Calculations on ZnSe [Fm-3m] with PW91 yield an average Fermi velocity of 4.827 10⁵ m/s and an energy relative to zinc blende of 310.1 meV atom⁻¹.
Calculations on TiAl3-type TaGa3 with vdW-DF2 (remark: doubtful) yield an average Fermi velocity of 3.650 10⁵ m/s.